DFT results

Q: What does ωB97M-V//ωB97X-D3(BJ) give for the gas-phase dissociation InCl2(NH2)⁺ → InCl2⁺ + NH2 (remark: not checked against measurements)?
A: The dissociation energy at 0 K is 1.67 eV.